{"compound": "CuLiMo2Na2O8", "space_group": "C2/m", "method": "r2SCAN meta-GGA", "formation energy per atom [eV atom⁻¹]": -2.02}